DFT results

According to r²SCAN+rVV10, Nb₂InC MAX phase has a highest nuclear quadrupole resonance frequency of ⁹³Nb of 5.19 MHz.